When Cs2PbBr4 in C2/m, no. 12 (-2% biaxial strain in the (010) plane) is calculated with r2SCAN+rVV10, the mean atomic volume is 38.0 Å^3/atom. We ran r²SCAN on Pd5CdSe in P4/mmm, no. 123 and found that its ΔE_f is -0.33 eV per atom. When PbGeTe4 in I422 is calculated with r²SCAN, the lattice parameter a is 6.918 angstrom, the c-axis length is 7.852 angstrom, the crystal density is 6.983 g cm⁻³, the mean NN distance is 2.958 angstrom, the minimum distance from Te to its nearest neighbors is 2.782 angstrom and the maximum first-shell Te–neighbour separation r_max is 2.782 angstrom. We ran HSE06 on Mg3ZnSe4 in Amm2, no. 38 and found that its ΔE_f is -1.27 eV per atom. We ran HISS+SOC on V3N2 in R-3c (on the lattice of Nb3N2) and found that its average DOS within approximately ±0.2 eV of the Fermi level is 0.380 states/eV per atom. When Sr3CaS4 in P4/mmm, no. 123 is calculated with PBEsol (remark: without LO-TO splitting), the highest-frequency Γ mode without LO–TO splitting is 278 1/cm. We ran DD-r2SCANH on Cs2SICl3Br2 in Fmm2, no. 42 and found that its calculated lowest direct bandgap is 3.269 eV. We ran r²SCAN on YMg2SbO6 in R3, no. 146 (on the lattice of YCd2SbO6) (remark: without LO-TO splitting) and found that its highest-frequency Γ mode without LO–TO splitting is 620 1/cm. We ran LDA on NaGaS2 in P-3m1, no. 164 and found that its calculated bandgap energy is 1.44 eV. When Ca2TiO4 in Pbam is calculated with r²SCAN, the m_h* (harmonic average over directions) is 1.292 mₑ. We ran HSE06 on MnGa in P2_13, no. 198 (at 10 GPa) and found that its calculated bandgap energy is 0.00 eV. When Nb8AsP7 in Cmm2, no. 35 is calculated with r²SCAN (remark: without LO-TO splitting), the highest-frequency Γ mode without LO–TO splitting is 392 1/cm. When AgAlSiSe4 in I-4, no. 82 (+1% uniaxial strain along [001]) is calculated with HSE06, the calculated bandgap energy is 2.88 eV. We ran HSE06 on CdZn2Se3 in P3m1, no. 156 (at 1.5 GPa) and found that its min. optical phonon freq. at Γ (imag. as negative) is 37.41 1/cm. We ran PET-OMat-S (machine-learned potential) on Y2NiZnSi2 in Pmm2, no. 25 and found that its B_0 is 91 GPa. We ran HSE06 on chalcopyrite ZnSnP2 (+1.6% uniaxial strain along [001]) and found that its average Poisson strain is -0.513 %. We ran r²SCAN on Mg2Zn2STe3 in Cm and found that its electron band mass is 0.21 mₑ. We ran HSE06 on Cs2TeI4 in I4/mmm, no. 139 and found that its ΔE_f is -1.13 eV per atom. When Ta5Pd in P4/mmm, no. 123 is calculated with BEEF-vdW, the average DOS within approximately ±0.2 eV of the Fermi level is 1.008 states/eV per atom. When CsRbS in P4_2/mmc, no. 131 is calculated with PET-OMAD-S (machine-learned potential), the C44 is 2.28 GPa, the isotropic Poisson ratio (VRH) is 0.396, the aggregate compressional wave velocity V_P is 2.586 km/s, the aggregate shear-wave velocity V_S is 1.072 km/s and the elastic-constant Debye temperature T_D is 105.2 K. When Ti2GaN in R3m, no. 160 is calculated with PBEsol (remark: without LO-TO splitting), the highest-frequency Γ mode without LO–TO splitting is 616 1/cm. When CsYHgF6 in P312 (+2% uniaxial strain along [0001]) is calculated with PET-MAD-S 1.6 (machine-learned potential), the mean atomic volume is 22.7 Å^3/atom. We ran N12 on TaVPd2Si4 in P4/mmm and found that its ΔE_f is -0.54 eV per atom. When MgMo2Au3 in P4/mmm, no. 123 is calculated with SevenNet-l3i5 (machine-learned potential), the isotropic shear modulus μ (Hill approximation) is 32.52 GPa, the VRH Young's modulus is 90.89 GPa, the C11 is 184.5 GPa, the C12 is 108.4 GPa, the C13 is 141.8 GPa and the C33 is 197.4 GPa.